Computed values

Within r²SCAN on HSE06 geometries, a Ta interstitial in β-Si3N4 (charge +2, spin 3/2, about S6 symmetry, nucleus: N with 3 Si at 1.77 to 1.79 Å and 1 Ta at 2.37 Å, 2.37 Å from the atom with the most spin, mean of 6 alike) is found to have a quadrupole coupling eQVzz/h of ¹⁴N of -1.18 MHz and a net spin on the atom (in its Voronoi cell) of 0.042 electrons.